When the HfI2Lu2O4 (0001) surface (space group P-3m1) is calculated with r²SCAN+D4, the γ_surf is 0.10 J m⁻².
When the CuNb3Pb (001) surface (space group P4/nmm) is calculated with DFT-r2SCAN, the γ_surf is 0.19 J m⁻².
We ran r²SCAN+rVV10 on the inverse perovskite Ba3OPb (211) surface and found that its γ_surf is 0.68 J m⁻².
When the dolomite-type barium titanium borate (10-14) surface is calculated with r²SCAN+rVV10, the γ_surf is 0.79 J m⁻².
We ran r²SCAN+rVV10 on the (11-20) surface of CdZnSeS (space group R3m) and found that its γ_surf is 0.55 J m⁻².
When the CsH2La2S2 (01-15) surface (space group P-3m1) is calculated with DFT-r2SCAN, the γ_surf is 0.39 J m⁻².
We ran DFT-PBE on the LiPt2Sn (111) surface (space group Fm-3m) and found that its γ_surf is 0.81 J m⁻².
We ran r²SCAN+rVV10 on the tetragonal PTO (001) surface and found that its γ_surf is 0.95 J m⁻².
We ran DFT-r2SCAN on the (10-11) surface of AlTaN2 (space group P63/mmc) (remark: may be polar) and found that its γ_surf is 2.72 J m⁻².
When the (001) surface of Ta2NbBi (space group P4/nmm) is calculated with r²SCAN+rVV10, the γ_surf is 0.30 J m⁻².
When the (001) facet of Ni2Si (dinickel silicide) (space group Pnma) (spin-unpolarized) is calculated with DFT-r2SCAN, the γ_surf is 2.23 J m⁻².
We ran DFT-r2SCAN on the BaCu (0001) surface (space group P6_3/mmc) and found that its γ_surf is 0.25 J m⁻².